Simulation summary

Formula, Case, Method, Remark, "Log10 of the reaction probability per collision (100 °C, high-pressure limit)", "Log10 of the reaction probability per collision (200 °C, high-pressure limit)", "Log10 of the reaction probability per collision (300 °C, high-pressure limit)", "Log10 of the reaction probability per collision (400 °C, high-pressure limit)"
gas-phase ligand exchange Rh(MeCp)(chd) + AlH3 → RhH(chd) + AlH2(MeCp), "chd: 1,3-cyclohexadiene", transition-state theory with Eckart tunneling on ωB97M-V//ωB97X-D3(BJ), "not checked against measurements; in ωB97M-V at 300 °C it's limited by the products' separation, so only an upper bound; one step's saddle wasn't found in DFT", -18.0, -13.6, -10.7, -8.7